crystal & symmetry & system & method & remark & result \\
\hline
amorphous oxide of In and Ga in the atomic ratio 1:1 & - & In atom (bonded to 5 O at 2.08 to 2.26 Å) (the higher in coupling of 2 such), quenched sample no. 8, free of defects & r2SCAN & such values missed their lab check, which had only other elements; a learned potential made the glass & quadrupole coupling C_Q of ¹¹⁵In 241 MHz; field-gradient asymmetry η 0.62 \\
α-cristobalite SiO2(101) with 4.9 NH2 per nm² & - & etch step (*O)3Si(OH) + H2O(g) → (*O)2Si(OH)2 + *OH (H2O breaking the Si-O back bond, with a neighbouring group of the surface as the proton's relay), 1.63 nm² cell & transition-state theory on HSE06-D3(BJ)//r2SCAN+rVV10 & r2SCAN+rVV10 missed its lab check on barriers; a higher saddle may lie on the way; the surface is metastable, as it has a lower form & log10 of the rate of crossing the barrier in s⁻¹ (from the gas at 1 Torr, per free site, 25 °C) -20.2; log10 of the rate of crossing the barrier in s⁻¹ (from the gas at 1 Torr, per free site, 250 °C) -10.7; log10 of the rate of crossing the barrier in s⁻¹ (from the gas at 1 Torr, per free site, 600 °C) -5.6; log10 of the rate constant of crossing the barrier in s⁻¹ (from the adsorbed state, 25 °C) -17.2; log10 of the rate constant of crossing the barrier in s⁻¹ (from the adsorbed state, 250 °C) -4.4; log10 of the rate constant of crossing the barrier in s⁻¹ (from the adsorbed state, 600 °C) 2.5 \\
first saddle point along the reaction coordinate for Si–O cleavage by HF$_2$⁻ in water (SiO$_2$ modeled as a SiF$_3$-OSiH$_3$ cluster) & - & 4 further explicit waters, etchant at 1 mol/L, associative path; at this point: Si-F forms and H transfer & B3LYP-D4/C-PCM & - & Si-O distance (bond to the leaving group) 1.593 Å; magnitude of the imaginary frequency 97 cm-1; Si-F distance (forming bond) 2.365 Å; angle between the forming bond and the bond to the leaving group 80 degrees \\
reaction AlHBr$_2$* → AlBr$_2$* + H* on Al-terminated D023-ZrAl$_3$(110) & - & - & harmonic transition-state theory on optB88-vdW//rev-vdW-DF2 & the same calculation in rev-vdW-DF2 missed its lab check on barriers & log10 of the forward rate constant in s⁻¹ (200 °C) 10.3; log10 of the forward rate constant in s⁻¹ (300 °C) 10.9; log10 of the forward rate constant in s⁻¹ (400 °C) 11.3; log10 of the backward rate constant in s⁻¹ (300 °C, per site at unit coverages) 11.9; log10 of the reaction probability per collision from the gas (300 °C) 0.0 \\
Si(100)-(2×1), with one H on each dimer atom & - & gain peak (mostly the C-C stretch of CH bonded to two C) in the infrared difference spectrum (after less before, reacting groups only, field normal to the surface, 20 cm-1 line width) of the step Si-H* + SiPh(OMe)3 → Si-SiPh(OMe)2* + MeOH, 1.2 nm² cell & r2SCAN+rVV10 & not checked against measurements; the product may have lower forms & infrared intensity gained (per cell, as that of one line of the same height) 6.8 km/mol \\
monoclinic hafnium(IV) oxide & P2$_1$/c & nearest-neighbor Sr$_\text{Hf}$–Li$_\text{i}$ pair, charge state -1 & r2SCAN & - & Bader charge of O (one atom 4.3 Å from the defect's centre) -1.28 e; Bader charge of Hf (one atom 4.6 Å from the defect's centre) 2.61 e; Bader charge of O (one atom 6.5 Å from the defect's centre) -1.35 e \\
zinc telluride & F$\bar{4}$3m & Ge$_\text{Zn}$ defect, neutral charge state & r2SCAN + T-matrix and Boltzmann transport & this method missed its lab check & lattice thermal conductivity at 300 K (1e17 defects/cm³) 17.8 W/(m K); lattice thermal conductivity at 300 K (1e18 defects/cm³) 16.3 W/(m K); lattice thermal conductivity at 300 K (1e19 defects/cm³) 12.3 W/(m K); lattice thermal conductivity at 300 K (1e20 defects/cm³) 7.40 W/(m K); lattice thermal conductivity at 300 K (1e21 defects/cm³) 3.15 W/(m K) \\
IGZO & R3m & Sr$_\text{In}$ defect, ordered approximant, net defect charge -1 e, 1×10²⁶ defects/m³, e-ph scattering omitted & PBEsol (partly with r2SCAN force constants) + T-matrix and Boltzmann transport & the same calculation in r2SCAN missed its lab check on dopants that give free carriers; the defect's scattering is probably a little low; the real, disordered material conducts heat much less well & mean phonon-defect scattering rate from the force-constant change alone (0.5 THz) 0.0083 ns⁻¹; mean phonon-defect scattering rate from the force-constant change alone (1 THz) 0.12 ns⁻¹; mean phonon-defect scattering rate from the force-constant change alone (1.5 THz) 2.2 ns⁻¹; mean phonon-defect scattering rate from the force-constant change alone (2 THz) 9.2 ns⁻¹; mean phonon-defect scattering rate from the force-constant change alone (3 THz) 23 ns⁻¹; mean phonon-defect scattering rate from the force-constant change alone (4 THz) 26 ns⁻¹ \\
amorphous 2:3:1 indium-gallium-zinc oxide & - & Zn atom (bonded to 4 O at 1.85 to 2.11 Å), quenched sample no. 6, free of defects & HSE06 on r2SCAN geometries & such values missed their lab check; a learned potential made the glass & quadrupole coupling C_Q of ⁶⁷Zn 32.9 MHz \\
pristine GaN(10$\bar{1}$0) & - & O atom (bonded to C, and to Ga of the surface) of intact adsorbed Mo(CO)6, θ = 1.01 nm⁻² & r2SCAN+rVV10 & - & bond length O-C 1.27 Å; bond length O-Ga (to the surface) 2.05 Å; height above the adsorbate-free surface's top heavy atom 1.4 Å \\
the gas-phase dissociative electron attachment e⁻ + Zr(NMe2)3(O2CH) → Zr(NMe2)2(O2CH) + NMe2⁻ & - & - & PBE0-D3(BJ)//ωB97X-D3(BJ) & not checked against measurements & thermochemical threshold energy at 0 K 3.23 eV \\
amorphous La2Si2O7 & - & reaction Si-O + HF → Si-F + H-O of one molecule with one Si-O bond, at one 1.61 Å bond picked for a low transition state, with the attacked Si bonded to 4 O, and the leaving O to 1 Si and 2 La at angles of 121° and 125° to the bond & r2SCAN+rVV10 & a learned potential made the glass; other bonds change too & zero-point correction to the energy of the molecule beside the bond before it reacts (relative to the free gas and the empty glass) 0.05 eV \\
In3AlAs4 & P-43m & Rh on In's site, an ordered alloy & r2SCAN+rVV10 with HSE06 band edges & spin-orbit coupling matters here, and is left out; less sure for a partly filled d or f shell & transition level above valence band (+1/0) 0.41 eV; transition level below conduction band (+1/0) 0.62 eV \\
bulk solid LiF & Fm-3m & etch reaction LiF(s) + 2 NMe3(g) → LiF(NMe3)2(g) & rev-vdW-DF2//r2SCAN+rVV10 & only r2SCAN+rVV10 has a lab check's verdict & overall reaction energy per atom removed 1.19 eV \\
(2×2)-O_fcc/Pt(111) at θ_O = 0.25 & - & C atom (in C3H9Si; bonded to 3 H and Si; one of 3 alike) of reacted SiMe3Cl (split into C3H9Si (on O) and Cl (on Pt)), θ = 0.94 nm⁻² & r2SCAN on r2SCAN+rVV10 geometries & other products may be lower & Bader charge of C (ground state) -0.82 e; Bader charge of C (with the core hole, counting its charge) -1.42 e; adsorbate's gain of Bader electrons with the core hole (which overstates the charge transfer) 0.30; range of the initial-state C 1s shifts over the like atoms (highest less lowest) 0.09 eV \\
heavily H-doped In$_2$O$_3$ (Ia-3) with 1.04% substitution on the O sublattice (4.8×10²⁰ cm⁻³) & - & neutral dopants on a regular lattice, r2SCAN cell of the dopant-free crystal & r2SCAN & not checked against measurements & mean linear lattice strain if the cell were freed 0.087 %; linear lattice strain per dopant density 1.83 Å³; calculated change in the band gap from the dopants' lattice strain alone -0.015 eV \\